Calculated properties

RPBE//rev-vdW-DF2 run on bond scission of adsorbed MoO2 that gives MoO* and O* on molybdenum (321) (remark: this method puts whole depositions too far uphill) finished: reaction energy for separately adsorbed reactants and products = 0.03 eV
optB88-vdW//rev-vdW-DF2 run on reaction Ru(tmm)* → Ru(CH2C(CH)CH2)* + H* on Ru(0001), tmm: trimethylenemethane (remark: this method puts whole depositions too far uphill) finished: reaction energy for separately adsorbed reactants and products = -0.44 eV
optB88-vdW//r²SCAN+rVV10 run on a-SiO2 with a surface OH coverage of 4.1 per nm², reaction [C3H8Si]H* + RuO4 → [C3H8Si]ORuO2(OH)* at a full inhibitor layer of (dimethylamino)trimethylsilane (bound by SiMe3(NMe2) + H* → SiC3H9* + C2H7N; 2.8 per nm²), surface cell area 1.45 nm² (remark: not checked against measurements; one patch of a glass that a learned potential made; the slab has a lower form) finished: reaction energy before product desorption, relative to the separated reactants = -0.60 eV